Simulation summary

Al3Hf2NiRh2Ti (space group Amm2, orthorhombic), neutral Al-on-Rh antisite defect, 27-atom cell / rev-vdW-DF2 / density of states within about 0.4 eV of the Fermi energy: 0.472 states/eV per atom
Y2RuNi3P4 (space group P-4m2), neutral P interstitial, 30-atom cell / r²SCAN+rVV10 / density of states within about 0.4 eV of the Fermi energy: 0.407 states/eV per atom
Ba2YCu4O8 (space group Cmmm) / r²SCAN+SOC / density of states within about 0.4 eV of the Fermi energy: 0.215 states/eV per atom
fcc Ir (space group Fm-3m), Er substituting for Ir, 1 in 27 / HSEsol / density of states within about 0.4 eV of the Fermi energy: 0.701 states/eV per atom / DOS spin polarization near EF: 1.75 % / largest local magnetic moment (spin contribution): 2.974 μ_B
Sr3Ag2Ga7 (space group C2/m), neutral Ga vacancy (site 1 of 3), 36-atom cell / r²SCAN+SOC / density of states within about 0.4 eV of the Fermi energy: 0.391 states/eV per atom
CHf2Sb (space group R-3m, rhombohedral), P at the C position, 1 in 7 / DFT (r2SCAN) / density of states within about 0.4 eV of the Fermi energy: 0.474 states/eV per atom
Co2NiPt2Rh2 (space group Pm, monoclinic) / BEEF-vdW / density of states within about 0.4 eV of the Fermi energy: 1.333 states/eV per atom / DOS spin polarization near EF: -28.94 % / largest local magnetic moment (spin contribution): 1.890 μ_B
CaMo6Se8 (space group R-3, rhombohedral), I at the Se position (next to 1 Ca and 3 Mo), 1 in 16 / DFT-PBEsol / density of states within about 0.4 eV of the Fermi energy: 0.395 states/eV per atom
OPb2Ti6 (space group P-3m1, trigonal), Sn at the Pb position, 1 in 6 / r²SCAN+SOC / density of states within about 0.4 eV of the Fermi energy: 0.930 states/eV per atom
Ni4SiY (space group Cmmm, orthorhombic) / DFT (LDA) / density of states within about 0.4 eV of the Fermi energy: 0.639 states/eV per atom
Hf5Se4 (space group I4/m, tetragonal) / MGGAC / density of states within about 0.4 eV of the Fermi energy: 0.477 states/eV per atom
AuSb (space group Pnma, orthorhombic), (100) face, 12.3 Å film / DFT (r2SCAN) / density of states within about 0.4 eV of the Fermi energy: 0.393 states/eV per atom
S2Sc6SeTe3 (space group C2/m, monoclinic) / HSE12s / density of states within about 0.4 eV of the Fermi energy: 0.365 states/eV per atom
CsPd2F5 (space group C2/m), neutral F interstitial, 32-atom cell / r²SCAN+SOC (remark: doubtful: the cells may differ in a second way, such as a distortion that only some of them made, so their differences needn't come from the stated change) / density of states within about 0.4 eV of the Fermi energy: 0.432 states/eV per atom
Rh3Zn2Zr (space group P-3m1, trigonal), vanadium at the Zr position, 1 in 6 / mTASK / density of states within about 0.4 eV of the Fermi energy: 0.339 states/eV per atom
InSc6Zn (space group P4/mmm, tetragonal), neutral vacancy on the Sc sublattice (next to 4 In and 8 Sc), 32-atom cell / hybrid DFT (HSE06) / density of states within about 0.4 eV of the Fermi energy: 0.983 states/eV per atom
Pt4Si3Sr2 (space group C2, monoclinic), neutral vacancy on the Pt sublattice (4-fold site), 36-atom cell / hybrid DFT (HSE06) (remark: doubtful: the cells may differ in a second way, such as a distortion that only some of them made, so their differences needn't come from the stated change) / density of states within about 0.4 eV of the Fermi energy: 0.363 states/eV per atom
Al5W (space group P6322, hexagonal), Ta at the W position, 1 in 6 / SCAN+rVV10 / density of states within about 0.4 eV of the Fermi energy: 0.182 states/eV per atom
β-tungsten diphosphide, Zn at the W position, 1 in 12 / hybrid DFT (HSE06) / density of states within about 0.4 eV of the Fermi energy: 0.147 states/eV per atom
Ti2Ru3Ir3Al4 (space group Imm2), neutral Ru vacancy (site 2 of 3), 24-atom cell / hybrid DFT (HSE06) / density of states within about 0.4 eV of the Fermi energy: 0.141 states/eV per atom
CuIr5MoW5 (space group Pm, monoclinic) / optB86b-vdW / density of states within about 0.4 eV of the Fermi energy: 0.605 states/eV per atom
Co4NiPt (space group Pmm2, orthorhombic), neutral vacancy on the Pt sublattice, 36-atom cell / BEEF-vdW / density of states within about 0.4 eV of the Fermi energy: 1.116 states/eV per atom / DOS spin polarization near EF: -66.96 % / total spin moment ms of the cell: 46.32 μ_B / largest local magnetic moment (spin contribution): 1.772 μ_B
B4Co3Fe4Ni (space group Amm2, orthorhombic) / DFT (r2SCAN) / density of states within about 0.4 eV of the Fermi energy: 0.541 states/eV per atom / DOS spin polarization near EF: -52.62 % / largest local magnetic moment (spin contribution): 2.574 μ_B
Mn4N (space group Pm-3m), Bi substituting for Mn (12-fold site), 12.5% Bi / DFT (r2SCAN) / density of states within about 0.4 eV of the Fermi energy: 0.597 states/eV per atom / DOS spin polarization near EF: -2.83 % / total spin moment ms of the cell: 20.88 μ_B / largest local magnetic moment (spin contribution): 3.438 μ_B